Relaxed structures from a DFT study of WF6 adsorbed on fluorinated monoclinic ZrO2(001), with 7.5 bridging F per nm²

They can include metastable forms and reference structures, such as a clean host or a free molecule. Learned potentials proposed many of the starting structures, and made any amorphous part.

A slab (F22O56WZr32), relaxed in r2SCAN+rVV10 with the first 28 atoms held:
111
Lattice="10.2553 0 0 0 10.4642 0 0 0 31" pbc="T T F"
F 4.083 1.177 5
F 9.21 1.177 5.001
F 4.082 6.41 5.001
F 9.21 6.41 5
O 4.286 3.775 5.25
O 9.414 3.775 5.249
O 4.287 9.007 5.25
O 9.413 9.007 5.25
F 1.43 0.992 5.605
F 6.557 0.99 5.606
F 1.429 6.222 5.605
F 6.558 6.223 5.606
Zr 3.063 4.962 6.159
Zr 8.192 4.962 6.159
Zr 3.063 10.194 6.159
Zr 8.191 10.194 6.16
Zr 0.015 2.413 6.381
Zr 5.142 2.413 6.381
Zr 0.015 7.645 6.381
Zr 5.143 7.645 6.382
O 1.687 3.578 6.772
O 6.816 3.578 6.772
O 1.687 8.81 6.772
O 6.815 8.811 6.773
O 3.662 1.249 7.48
O 8.789 1.249 7.48
O 3.662 6.481 7.479
O 8.79 6.48 7.48
O 4.075 3.918 7.785
O 9.199 3.919 7.789
O 4.075 9.155 7.798
O 9.199 9.152 7.8
O 0.884 1.612 8.292
O 6.016 1.599 8.289
O 0.884 6.846 8.287
O 6.021 6.833 8.278
Zr 2.5 2.796 8.698
Zr 7.622 2.8 8.696
Zr 2.492 8.041 8.704
Zr 7.617 8.039 8.71
Zr 9.903 0.221 9.14
Zr 4.765 5.456 9.12
Zr 9.884 5.461 9.129
Zr 4.774 0.223 9.151
O 6.407 4.236 9.493
O 1.293 4.253 9.468
O 1.317 9.512 9.475
O 6.42 9.48 9.51
O 3.189 1.329 10.113
O 8.319 1.333 10.096
O 3.196 6.557 10.07
O 8.318 6.571 10.088
O 3.657 3.865 10.364
O 8.767 3.88 10.369
O 3.665 9.112 10.391
O 8.791 9.124 10.398
O 0.414 0.931 11.022
O 5.544 0.952 11.028
O 0.413 6.169 10.987
O 5.557 6.194 10.978
Zr 2.098 5.002 11.295
Zr 7.2 4.975 11.337
Zr 2.107 10.229 11.363
Zr 7.239 10.23 11.382
Zr 4.325 2.409 11.794
Zr 9.429 2.397 11.754
Zr 4.388 7.664 11.762
Zr 9.489 7.662 11.768
O 0.839 3.568 12.132
O 0.955 8.722 12.084
O 5.936 3.592 12.199
O 6.017 8.818 12.187
O 7.86 1.312 12.717
O 2.814 6.533 12.652
O 7.879 6.542 12.681
O 2.746 1.312 12.773
O 3.162 3.995 12.918
O 8.308 3.978 12.953
O 3.276 9.237 13.002
O 8.377 9.236 13.025
O 10.168 1.758 13.695
O 5.15 6.906 13.715
O 10.239 6.916 13.681
O 5.069 1.667 13.803
Zr 1.578 2.882 13.993
Zr 1.753 7.909 14.01
Zr 6.848 2.756 14.095
Zr 6.872 8.026 14.082
Zr 3.846 5.436 14.286
Zr 8.875 5.508 14.293
Zr 3.812 0.2 14.42
Zr 8.962 0.273 14.495
F 0.461 4.515 14.621
F 0.406 9.394 14.592
F 5.559 4.293 14.844
F 5.472 9.481 14.822
O 2.072 1.157 15.155
O 2.537 6.489 15.194
O 7.647 6.641 15.247
O 7.577 1.381 15.27
F 3.014 3.739 15.334
F 8.06 3.949 15.433
F 2.802 9.065 15.422
F 7.943 9.204 15.509
F 10.212 0.571 16.334
F 0.892 2.812 16.31
F 3.745 0.609 16.619
W 1.775 1.224 17.005
F 1.815 10.005 17.693
F 2.861 2.415 17.849
F 0.651 1.599 18.422

A slab (F22O56WZr32), relaxed in r2SCAN+rVV10 with the first 28 atoms held:
111
Lattice="10.2553 0 0 0 10.4642 0 0 0 31" pbc="T T F"
F 4.083 1.177 5
F 9.21 1.177 5.001
F 4.082 6.41 5.001
F 9.21 6.41 5
O 4.286 3.775 5.25
O 9.414 3.775 5.249
O 4.287 9.007 5.25
O 9.413 9.007 5.25
F 1.43 0.992 5.605
F 6.557 0.99 5.606
F 1.429 6.222 5.605
F 6.558 6.223 5.606
Zr 3.063 4.962 6.159
Zr 8.192 4.962 6.159
Zr 3.063 10.194 6.159
Zr 8.191 10.194 6.16
Zr 0.015 2.413 6.381
Zr 5.142 2.413 6.381
Zr 0.015 7.645 6.381
Zr 5.143 7.645 6.382
O 1.687 3.578 6.772
O 6.816 3.578 6.772
O 1.687 8.81 6.772
O 6.815 8.811 6.773
O 3.662 1.249 7.48
O 8.789 1.249 7.48
O 3.662 6.481 7.479
O 8.79 6.48 7.48
O 4.071 3.92 7.795
O 9.199 3.918 7.795
O 4.072 9.152 7.796
O 9.198 9.152 7.799
O 0.89 1.601 8.281
O 6.02 1.599 8.28
O 0.892 6.832 8.278
O 6.019 6.832 8.278
Zr 2.494 2.8 8.702
Zr 7.621 2.801 8.704
Zr 2.494 8.033 8.703
Zr 7.618 8.035 8.706
Zr 4.77 0.227 9.137
Zr 9.893 0.229 9.135
Zr 4.764 5.461 9.132
Zr 9.893 5.46 9.132
O 1.286 4.242 9.494
O 6.413 4.243 9.495
O 1.291 9.482 9.488
O 6.417 9.475 9.504
O 3.199 1.334 10.089
O 8.324 1.334 10.091
O 3.197 6.566 10.085
O 8.325 6.567 10.087
O 3.652 3.884 10.388
O 8.781 3.882 10.389
O 3.658 9.115 10.389
O 8.783 9.118 10.398
O 0.43 0.964 10.995
O 5.562 0.97 10.994
O 0.43 6.198 10.984
O 5.564 6.207 10.984
Zr 2.086 4.987 11.341
Zr 7.216 4.99 11.341
Zr 2.09 10.218 11.341
Zr 7.225 10.227 11.358
Zr 4.349 2.42 11.773
Zr 9.479 2.419 11.779
Zr 4.364 7.657 11.773
Zr 9.483 7.654 11.774
O 0.846 3.598 12.183
O 5.962 3.61 12.182
O 0.864 8.81 12.159
O 5.981 8.837 12.192
O 2.757 1.3 12.697
O 7.898 1.309 12.703
O 2.78 6.531 12.687
O 7.893 6.54 12.692
O 3.199 3.972 12.987
O 8.323 3.979 12.982
O 3.209 9.207 12.987
O 8.34 9.219 13.011
O 5.117 1.68 13.718
O 10.253 1.684 13.735
O 0.021 6.882 13.704
O 5.146 6.903 13.723
Zr 1.705 2.8 14.087
Zr 6.821 2.803 14.08
Zr 1.717 8.013 14.069
Zr 6.841 8.036 14.093
Zr 3.768 0.267 14.331
Zr 3.784 5.497 14.325
Zr 8.903 5.5 14.32
Zr 8.899 0.284 14.382
F 0.331 4.282 14.818
F 0.315 9.434 14.765
F 5.438 9.495 14.84
F 5.456 4.271 14.85
O 7.581 1.426 15.242
O 2.554 6.667 15.246
O 7.678 6.673 15.249
O 2.531 1.437 15.256
F 2.801 4.022 15.472
F 7.944 4.009 15.472
F 2.77 9.259 15.471
F 7.905 9.256 15.5
F 9.899 0.736 16.51
F 0.733 2.944 17.236
F 8.641 2.33 18.148
F 1.658 0.693 18.176
W 0.031 1.531 18.171
F 9.545 0.067 18.986
F 0.414 2.326 19.767
